Simulation summary

* Ni<sub>5</sub>Pd<sub>3</sub>B<sub>4</sub> (space group Cm, #8): optB88-vdW density of states within about 0.4 eV of the Fermi level 0.445 states/eV per atom
* ceria (ceric oxide), neutral cerium self-interstitial, 24-atom cell, O-rich: SevenNet-l3i5 (machine-learned potential) defect formation energy 10.81 eV
* ThNI, sheet: hybrid DFT (HSE06) lattice constant a 4.099 Å, height between the outermost atoms 6.272 Å
* YScInAl (space group P4mm, #99), mercury at the indium position, 1 in 8: optPBE-vdW density of states within about 0.4 eV of the Fermi level 0.648 states/eV per atom
* Ba<sub>4</sub>SrSn<sub>3</sub>O<sub>12</sub> (space group Im-3m, #229), neutral oxygen vacancy (next to 2 Sn), 40-atom cell: DFT (r2SCAN) density of states within about 0.4 eV of the Fermi level 0.710 states/eV per atom
* Ag<sub>8</sub>Ge (space group C2/m, #12): optB88-vdW computed band gap 0.00 eV
* Au3Cu (space group Pm-3m), Ga substituting for Cu, 12.5% Ga: HISS density of states within about 0.4 eV of the Fermi level 0.238 states/eV per atom
* Hf<sub>3</sub>VC<sub>2</sub>As<sub>2</sub> (space group P3m1, #156), neutral hydrogen interstitial defect, 32-atom cell, from the pure elements: hybrid DFT (HSE06) (remark: doubtful: it includes the strain energy of another functional's geometry) defect formation energy 0.49 eV